Simulation summary

* reaction [Ce(H2O)8]³⁺ + C7H5O2⁻ ⇌ [Ce(C7H5O2)(H2O)7]²⁺ + H2O in aqueous solution, ligand, in any protonation state: benzoate: PBE0-D3(BJ)/SMD//B3LYP-D4 with no outer waters (remark: the same calculation in ωB97M-V/SMD missed its lab check; the method's mean absolute error on like measurements is 10.0 log units) log10 of the binding constant at 25 °C 6.0
* β-Si3N4(0001) with 6.0 NH2 and 6.0 NH per nm², then modified (NH2 replaced by Br: 0.7 per nm²), recoil ejection of Br from the surface, PKA: Br with 1 Br–Si bond to the surface, depth from topmost atom: 0.28 Å, direction: outward normal, cell: 1.50 nm², temperature: 0 K: RPBE on r²SCAN geometries (remark: not checked against measurements) frozen-atom removal energy (to take neutral Br far away with every atom frozen) 3.88 eV
* Sn_4/θ-TaN(0001) with 1 ML NH occupying the next N sites, lowest total energy among the structures sampled, no cluster-surface reaction: PBEsol (remark: the same calculation in r2SCAN+rVV10 missed its lab check; an idealized termination) binding energy per atom against isolated adatoms (positive if bound) -0.13 eV, energy to detach one atom as an isolated adatom 0.72 eV, energy to split into adsorbed clusters of 2 and 2 atoms 1.18 eV
* CH3CHO adsorbed on Al/Cu-terminated η2-CuAl(001) (axes b < c < a): RPBE//rev-vdW-DF2 (remark: the same calculation in rev-vdW-DF2 missed its lab check) adsorption energy (negative if bound) -1.22 eV, formation energy (against CH4(g), H2O(g) and H2(g)) 1.49 eV
* diamond-cubic Ge (Fd-3m), Ga on Ge's site next to interstitial F, in its lowest form at each charge: DD-r²SCAN relaxation volume (charge 0) 16.9 Å³, slope of the formation energy with tensile biaxial strain in the (001) plane (charge 0, minimum over orientations) -102 meV/%, slope of the formation energy with tensile biaxial strain in the (001) plane (charge 0, maximum over orientations) -101 meV/%, slope of the formation energy with tensile strain under uniaxial stress along [110] (charge 0, minimum over orientations) -82 meV/%, slope of the formation energy with tensile strain under uniaxial stress along [110] (charge 0, maximum over orientations) -18 meV/%
* t-HfO2:Y (P42/nmc) with 6.25% Y on the cation sublattice and 1.56% charge-compensating V_O on the O sublattice, +1% biaxial strain relative to the polar phase's (001) plane, lowest-energy orientation for this phase, one Hf30Y2O63 SQS cell: r2SCAN (remark: not checked against measurements; the tetragonal cell is distorted, and is tetragonal only on average) calculated band gap (counting any defect levels) 4.85 eV
* carbon (Fd-3m), substitutional nickel (NiC), charge 0, spin 1, about C3v symmetry, nucleus: C with 3 C at 1.49 to 1.52 Å and 1 Ni at 1.76 Å, 1.76 Å from the atom with the most spin, mean of 3 alike: HSE06 principal ¹³C hyperfine value (smallest in size) 7.54 MHz, principal ¹³C hyperfine value (middle in size) 8.92 MHz, principal ¹³C hyperfine value (largest in size) 58.9 MHz, core-polarization part of the isotropic ¹³C hyperfine coupling -19.6 MHz
* fluorinated rutile SnO2(110), with 4.7 terminal F and 4.7 bridging F per nm², surface Sn atom (bonded to 5 O, and to O of the adsorbate; 1.9 Å below the adsorbate-free surface's top heavy atom) beside reacted MoO2Cl2 (turned into Cl2FMoO2 (with F from the slab, on F and Sn)), coverage 0.78 per nm²: PBEsol ΔSCF on r²SCAN+rVV10 geometries (remark: its lab check passed, but had no case like this; other products may be lower) core-level Sn 3d5/2 binding-energy shift (relative to the substrate's own line) -0.16 eV
* breaking of the Si-Ge bond in a cluster model of SiGe, Si(GeH3)(SiH3)(OH)-GeH3, on reaction with OH⁻ in the aqueous phase, with 3 extra explicit water molecules and 1 M etchant, via an associative route: ωB97M-V/C-PCM//B3LYP-D4 (remark: this method missed its lab check; the change with temperature is unreliable; ωB97M-V's barriers for Ge and SiGe are far above those from measured etch rates) log10 of the Eyring rate per bond in s⁻¹ (80 °C, 1 mol/L of etchant) 5.4
* non-crystalline In-Ga oxide of metal composition In:Ga = 1:1, Ga atom (bonded to 4 O; 2.72 Å from the defect) at interstitial H (charge +1; as a hydroxyl; nearest metals In at 2.5 Å, Ga at 2.5 Å, Ga at 2.7 Å, Ga at 3.1 Å and Ga at 3.1 Å): r2SCAN (remark: such values missed their lab check; a learned potential made the glass; includes a lasting rearrangement of the glass) quadrupole coupling C_Q of ⁷¹Ga 16.4 MHz, field-gradient asymmetry η 0.33
* β-gallia (C2/m), beryllium–lithium defect pair (BeGa–LiGa), charge 0, spin 1/2, on the Ga site with 4 O at a mean 1.84 Å and the Ga site with 4 O at a mean 1.84 Å, about C1 symmetry, nucleus: O with 2 Ga at 1.87 to 1.96 Å and 1 Li at 1.93 Å, with the most spin: r²SCAN on HSE06 geometries (remark: in a test radical the isotropic part was over 25% off the all-electron value) isotropic ¹⁷O hyperfine coupling a -103 MHz, axial ¹⁷O hyperfine coupling b (A∥ = a + 2b) -94.8 MHz
* bare Cu(100) surface, surface Cu atom (bonded to 8 Cu, and to C of the adsorbate; 0.1 Å above the adsorbate-free surface's top heavy atom) beside intact adsorbed hexafluoroacetylacetone (enol), 0.99 nm⁻² coverage: PBEsol ΔSCF on r²SCAN+rVV10 geometries (remark: its lab check passed, but had no case like this) core-level Cu 2p3/2 binding energy (from the Fermi level, calibrated to one measured line) 932.78 eV, core-level Cu 2p3/2 binding-energy shift (relative to the substrate's own line) -0.03 eV
* clean InP(110), O atom (bonded to C, and to In of the surface) of intact adsorbed HCOOH, 0.68 nm⁻² coverage: r²SCAN on r²SCAN+rVV10 geometries (remark: less sure, as electrons probably drifted into a level that the hole pulls down) Bader charge of O (with the core hole, counting its charge) -0.73 e, adsorbate's gain of Bader electrons with the core hole (which overstates the charge transfer) 0.32
* initially bare TiN(100), then modified (added Cl: 2.8 per nm²), recoil ejection of TiCl from the surface, kick along the outward normal to the group TiCl as a whole, which has 5 Ti-N bonds to the surface and whose Ti lies 2.31 Å below the highest atom, 0.71 nm² cell at 0 K, one trajectory after a recoil of 8.573 eV: r²SCAN molecular dynamics rise of the TiCl (at 13.32 fs) 0.580 Å, rise of the TiCl (at 24.46 fs) 1.02 Å, rise of the TiCl (at 39.51 fs) 1.52 Å, rise of the TiCl (at 59.11 fs) 2.03 Å, rise of the TiCl (at 84.37 fs) 2.52 Å, rise of the TiCl (at 118.05 fs) 3.01 Å
* TiN(001)/a-Ta2O5/TiN(001) MIM structure with 5.2 added oxygen atoms per nm², added O atom (bonded to 2 Ti at 1.81 to 1.82 Å with an angle of 102°; 1.8 Å into the amorphous Ta2O5 from the electrode's outer plane) at interstitial O (1.8 Å into the amorphous Ta2O5 from the electrode's outer plane) in a stack: r²SCAN ΔSCF (remark: atoms' shifts narrowly missed their lab check; one small model of the interface; includes a wider rearrangement of the stack; atoms move off their sites; the oxide's binding energies are probably too high) core-level O 1s binding energy (from the Fermi level, calibrated to one measured line) 529.45 eV
* splitting of the BF2-OSi(OH)3 cluster (borosilicate glass model) at its B-O linkage by F⁻ in aqueous medium, with 3 extra explicit water molecules and 1 M etchant, via an associative route: PBE0-D3(BJ)/SMD//B3LYP-D4 (remark: this method missed its lab check) Gibbs energy of the intermediate relative to the separated reactants (adduct, 25 °C) -50.8 kJ/mol
* zinc-blende SiGe, gallium–gallium defect pair (GaSi–GaSi), an ordered alloy, charge -1, spin 1/2, about C2v symmetry, nucleus: Si with 4 Ge at 2.37 to 2.41 Å, 2.37 Å from the atom with the most spin, mean of 2 alike: PBEsol on HSE06 geometries (remark: the cell is far too small for this state) net spin on the atom (in its Voronoi cell) 0.007 electrons
* baddeleyite-type hafnium dioxide, titanium–hydrogen defect pair (Ti_Hf–H_i), total magnetic moment 1 μB for q = 0 and 0 μB for q = -1, metastable configuration at q = 0: HSE06 (remark: one charge is never the lowest (negative U)) transition level above valence band (0/-1) 4.36 eV, transition level below conduction band (0/-1) 1.36 eV
* scission of surface-bound C2H5 into surface-bound CH3 and CH2 on the Co/Si termination of CoSi2(110): optB88-vdW//rev-vdW-DF2 (remark: not checked against measurements) reaction energy (each species adsorbed separately) -0.21 eV
* initially bare MgO(100), with O replaced by 2 F at 5.7 per nm², recoil ejection of Mg from the surface, Mg given 13.44 eV along the outward surface normal, 1 Mg-O and 4 Mg-F bonds to the rest of the surface, Δz = 0.16 Å below the highest atom, 1.41 nm² cell, 0 K, single run: r²SCAN molecular dynamics kinetic energy of the Mg along the normal (at 53.37 fs) 1.87 eV, kinetic energy of the Mg along the normal (at 68.48 fs) 1.32 eV, kinetic energy of the Mg along the normal (at 82.92 fs) 1.08 eV
* trinickel silicide (Pm-3m), zinc diffusion via vacancies, Ni-site substitutional–vacancy pair, vacancy also on the Ni site: PBEsol on r²SCAN geometries (remark: the same calculation in r2SCAN missed its lab check; an upper bound) activation energy of diffusion at a fixed vacancy concentration 0.95 eV
* otherwise H-passivated (110) surface of Si, band of the Si-H stretch of SiH bonded to Ge and two Si (one mode per cell) at the reacting site after the step Br* + H* → HBr(g) (at two bonded surface atoms (Ge-Br and Ge-H)), lateral cell size 1.3 nm²: PBEsol (remark: the product may have lower forms) harmonic wavenumber 2061 cm-1
* 4H-silicon carbide, germanium–oxygen defect pair (GeSi–OC), 4H polytype, charge +1, spin 1/2, on the hexagonal site of C and the quasi-cubic site of Si, about Cs symmetry, nucleus: C with 3 Si at 1.87 to 1.88 Å and 1 Ge at 1.93 Å, 1.93 Å from the atom with the most spin, mean of 2 alike: HSE06 principal ¹³C hyperfine value (smallest in size) 3.14 MHz, principal ¹³C hyperfine value (middle in size) 3.47 MHz, principal ¹³C hyperfine value (largest in size) 14.7 MHz, core-polarization part of the isotropic ¹³C hyperfine coupling -2.77 MHz
* Ta2AlC (P63/mmc), F trapped at a vacancy of Ta: RPBE on rescaled r²SCAN geometries (remark: not checked against measurements) log10 of the vacancies per host atom needed to trap half of the F (100 °C) -12.9, log10 of the vacancies per host atom needed to trap half of the F (400 °C) -7.3, log10 of the vacancies per host atom needed to trap half of the F (800 °C) -4.7
* HZO (Pc), scandium–silicon defect pair (ScHf–SiHf), polar orthorhombic phase, Hf and Zr in alternate (001) planes, charge 0, spin 1/2, about C1 symmetry, nucleus: Sc with 7 O at 2.04 to 2.80 Å, part of the defect, 2.8 Å from the atom with the most spin: PBEsol on HSE06 geometries (remark: not checked against measurements; a lower, rearranged state exists) quadrupole coupling eQVzz/h of ⁴⁵Sc -19.1 MHz
* gas-phase dissociative ionization e⁻ + Cr(CO)5(SMe2) → Cr(CO)5 + Me2S⁺ + 2 e⁻: ωB97M-V//ωB97X-D3(BJ) (remark: not checked against measurements) thermochemical threshold energy at 0 K 9.89 eV
* aqueous cleavage of the Ge-Si bond of GeH2-Si on an edge of a ten-atom cage cut from silicon and capped with H, as on a (100) face, with Si elsewhere (a cluster model of SiGe) by water, direct mechanism in pure water, no adduct, 3 extra explicit H2O, alternative to the lowest-energy path found: ωB97M-V/SMD//B3LYP-D4 (remark: this method missed its lab check; ωB97M-V's barriers for Ge and SiGe are far above those from measured etch rates) Gibbs energy barrier at 25 °C (largest rise from the reactants or any minimum reached first) 176.2 kJ/mol
* amorphous In-Ga oxide (In:Ga = 1:5), Ga atom (bonded to 5 O at 1.88 to 2.02 Å) (the higher in coupling of 2 such), defect-free, quenched sample 8: r²SCAN with semicore states (remark: such values missed their lab check; a learned potential made the glass) quadrupole coupling C_Q of ⁷¹Ga 17.8 MHz
* reaction Sc(acac)3* → Sc(acac)2* + acac* on Al/Sc-terminated Al3Sc(111) precovered with 10.3 Sc per nm², 2.03 nm² cell, acac: acetylacetonate: RPBE//rev-vdW-DF2 (remark: the saddle has no imaginary mode on a rigid slab) energy of the transition state relative to the gas-phase reactant -5.80 eV
* interstitial H atom in the vicinity of the a-HfO2/a-In2O3 interface, on the a-HfO2 side, 3.4 Å from interface 1, bonds: 1 O at charge +1, 2 Hf at charge -1: TASK (remark: one site in one model; one charge is only metastable; its depth differs with its charge; the same calculation in HSE06 missed its lab check) transition level above valence band of amorphous In2O3 (+1/0) 5.35 eV
* Mo (Im-3m), randomly placed Zn atoms on Mo sites, 6.0 per 100 lattice sites: PBEsol root-mean-square displacement of the atoms from their lattice sites 0.04 Å, largest principal strain against the perfect crystal at equal volume (in any cell, uncertain by up to 2 points) 0.1 %
* O vacancy filled by one H in amorphous In-Sn-Zn oxide, In:Sn:Zn atomic ratio 4:1:1, q = 0, H–In = 1.89 and 1.95 Å, nearest O at 2.72 Å from H: r2SCAN (remark: a learned potential made the glass) Bader charge of H -0.46 e